Crystal, System, Method, Remark, Biaxial strain of the α-In2Se3-type Al2Se3 layer [%], Magnitude of the electrostatic potential step across a lone α-In2Se3-type Al2Se3 layer on this lattice [V], Biaxial strain of the WS2 layer [%]
2D heterojunction of monolayer WS2 and polar α-In2Se3-structured monolayer Al2Se3, "2×2 on √3×√3 cells, rotated by 30°, the polar layer strained to fit", r2SCAN+rVV10, not checked against measurements, -2.24, 2.013, 0.00